Computed values

Formula  Symmetry  Case  Method  Result
Mg2Pb3S5  R-3m  -2% uniaxial strain along [1-100]  DFT (LDA)  energy relative to the unstrained cell 2.280 meV/atom; uniaxial stress, positive in tension -1.644 GPa
orthorhombic ZnTiO3  Cmc2_1  -1.5% uniaxial strain along [010]  SevenNet-0+D3(BJ) (machine-learned potential)  energy relative to the unstrained cell 0.990 meV/atom; uniaxial stress, positive in tension -1.995 GPa
rhombohedral Pb3MgSe2Te2  R3m  +1% biaxial strain in the (10-10) plane  SevenNet-0 (machine-learned potential)  energy relative to the unstrained cell 1.204 meV/atom; mean in-plane stress, positive in tension 0.636 GPa
K2LiAlH6  Fm-3m  -0.8% biaxial strain in the (001) plane  WC  energy relative to the unstrained cell 0.376 meV/atom; mean in-plane stress, positive in tension -0.526 GPa
monoclinic Cu2CdSiSTe2Se  Cm  +2.4% shear strain between [100] and [010]  PET-OMAD-S (machine-learned potential)  energy relative to the unstrained cell 0.631 meV/atom; shear stress 0.343 GPa
SrMg2Bi2  I4/mmm  +2% biaxial strain in the (001) plane  optB88-vdW  energy relative to the unstrained cell 5.227 meV/atom; mean in-plane stress, positive in tension 1.340 GPa
SrCO3  R3m  -0.75% uniaxial strain along [0001]  DFT (LDA)  energy relative to the unstrained cell 0.164 meV/atom; uniaxial stress, positive in tension -0.314 GPa
monoclinic Mg2ZnCdTe4  Pm  -2.4% biaxial strain in the (001) plane  AM05  energy relative to the unstrained cell 6.917 meV/atom; mean in-plane stress, positive in tension -1.393 GPa
rhombohedral ZnAlPSe  R3m  +2.4% biaxial strain in the (0001) plane  DFT (PBEsol)  energy relative to the unstrained cell 11.01 meV/atom; mean in-plane stress, positive in tension 3.563 GPa
monoclinic BaSr5SSe3Te2  Cm  -0.8% uniaxial strain along [100]  r2SCAN+D4  energy relative to the unstrained cell 0.549 meV/atom; uniaxial stress, positive in tension -0.669 GPa
orthorhombic MgZnSSe  Pmm2  -1% biaxial strain in the (001) plane  DFT (r2SCAN)  energy relative to the unstrained cell 1.029 meV/atom; mean in-plane stress, positive in tension -0.701 GPa
cubic NiAlGe  F-43m  +2.4% uniaxial strain along [110]  SevenNet-l3i5 (machine-learned potential)  energy relative to the unstrained cell 2.354 meV/atom; uniaxial stress, positive in tension 2.209 GPa